Computed values

| compound | space group | case | theory | result |
|---|---|---|---|---|
| RhPt₂ | - | (001) slab, roughly 12 Å in thickness, outermost Pt sites occupied by Pd | PBEsol | mean nearest-neighbor separation 2.686 Å; thickness excluding van der Waals radii 9.724 Å; minimum distance d_min from a substitution site to any atom in the rest of the slab 2.739 Å |
| monoclinic Zr₃Ti₂TaN₆ (010) | C2/m | 14.0 Å thin film | r2SCAN | mean nearest-neighbor separation 2.127 Å; film thickness measured between the outermost atomic centers 12.43 Å; shortest interatomic distance 1.976 Å |
| tetragonal LaNi₄Si₂ (101) | I4/mcm | 7.7 Å thin film | r2SCAN | mean nearest-neighbor separation 2.380 Å; film thickness measured between the outermost atomic centers 6.939 Å; shortest interatomic distance 2.300 Å |
| trigonal UV₂O₆ (11-20) | P-31m | 9.9 Å thin film | PBEsol | mean nearest-neighbor separation 1.912 Å; film thickness measured between the outermost atomic centers 9.377 Å; shortest interatomic distance 1.803 Å |
| AgBr3 | R-3m | (10-10) surface, 12.1 Å film | r2SCAN | mean nearest-neighbor separation 2.588 Å; film thickness measured between the outermost atomic centers 12.38 Å; shortest interatomic distance 2.425 Å |
| hexagonal UHg₂ (11-20) | P6/mmm | 5.1 Å thin film | PBEsol | mean nearest-neighbor separation 2.950 Å; film thickness measured between the outermost atomic centers 2.977 Å; shortest interatomic distance 2.950 Å |
| cubic Y₂C (001) | Fd-3m | 12.8 Å thin film | r2SCAN | mean nearest-neighbor separation 2.438 Å; film thickness measured between the outermost atomic centers 10.42 Å; shortest interatomic distance 2.386 Å |
| monoclinic ordered LiBr₀.₅I₀.₅ (010) | Cm | 4.3 Å thin film | HSE06 | mean nearest-neighbor separation 2.484 Å; film thickness measured between the outermost atomic centers 3.179 Å; shortest interatomic distance 2.420 Å |
| monoclinic ScAu₈Ag₂ (100) | C2/m | 14.3 Å thin film | r2SCAN | mean nearest-neighbor separation 2.834 Å; film thickness measured between the outermost atomic centers 13.31 Å; shortest interatomic distance 2.768 Å |
| monoclinic ordered Zr₀.₅Ti₀.₅O₂ (001) | C2/m | 21.7 Å thin film | r2SCAN | mean nearest-neighbor separation 1.936 Å; film thickness measured between the outermost atomic centers 21.84 Å; shortest interatomic distance 1.814 Å |
| SrPdSi | P213 | (001) surface, 9.7 Å film | r2SCAN | mean nearest-neighbor separation 2.580 Å; film thickness measured between the outermost atomic centers 8.392 Å; shortest interatomic distance 2.286 Å |
| tetragonal TaSe₄ (110) | P4/mcc | 12.5 Å thin film | r2SCAN | mean nearest-neighbor separation 2.500 Å; film thickness measured between the outermost atomic centers 12.22 Å; shortest interatomic distance 2.340 Å |